Simulation summary

compound	space group	case	theory	remark	result
Sc₂SbBi	P6₃/mmc	-	DFT-LDA	-	elastic stiffness c33 116.4 GPa; elastic stiffness c44 63.91 GPa; polycrystalline Poisson's ratio ν (Hill average) 0.272; vL (polycrystal) 4.228 km s⁻¹; shear sound speed (polycrystalline) 2.368 km s⁻¹; Debye temperature from elastic constants 269.2 K
ordered W₀.₈Mo₀.₂	Fmmm	ε_[010] = +2.4%, uniaxial	EAM (force field)	-	V/N 16.0 Å³ per atom
Ba₂AgAuAs₂	P6̄m2	-	DFT (PBEsol)	without LO-TO splitting	highest-frequency Γ mode without LO–TO splitting 171 cm^-1
Ba2ZrTaO6	Fm-3m	-	DFT (PBEsol)	-	room-temperature resistivity 15.0 μΩ cm
NbCo₃Al₂	P4/mmm	at 5 GPa	HSE06 hybrid DFT	-	V/N 11.7 Å³ per atom
HfAlSe	P4/nmm	-	HSE06 hybrid DFT	-	minimum optical phonon frequency ω_min at the Γ point (imaginary modes negative) 86.03 cm^-1
PtPbBiO₆	P312	+1.2% (0001) biaxial strain	r2SCAN meta-GGA	-	DOS near EF (about ±0.2 eV) 0.312 states/eV per atom; strain energy 2.779 meV atom⁻¹; ⟨σ∥⟩ (tension positive) 2.665 GPa
Sc₃Zn₂Ga	P3̄m1	-	MS1	-	V/N 18.8 Å³ per atom
Ta₂CrFe	Fm3̄m	+3% (001) biaxial strain	r²SCAN+rVV10	-	calculated bandgap 0.00 eV
MgRhCuGa	F4̄3m	-	HSE12s	-	calculated bandgap 0.00 eV
AuGaTe₂	I4̄2d	constrained to the AuAlTe₂ lattice	r2SCAN meta-GGA	-	nearest-neighbor distance averaged over all atoms 2.674 Å; average nearest-neighbor distance at the 4-coordinate Ga site 2.655 Å
Sr₂Bi₂Se₇	Imma	-	mTASK	-	DOS near EF (about ±0.4 eV) 0.264 states/eV per atom